Calculated properties

| Formula | Theory | Remark | Result |
|---|---|---|---|
| Cs(100)/Pt(100) stack | r2SCAN+rVV10 | - | work of separation 1.78 J/m²; shortest distance across 3.05 Å; contact potential -3.79 eV |
| CuBS2(110) covered by Pd2Si(10-10) | r2SCAN+rVV10 with HSE06 band edges | this method failed a lab check: a barrier's change between two metals on one substrate | electron barrier 1.51 eV; hole barrier 1.23 eV |
| VRh3(110)/AlN(11-20) stack | r2SCAN+rVV10 | this method failed a lab check: work of separation | work of separation 2.54 J/m² |
| P6/mmm AlB2(0001) on P63mc AlN(10-10) | r2SCAN+rVV10 | - | shortest distance across 1.90 Å; interface dipole 0.351 eV |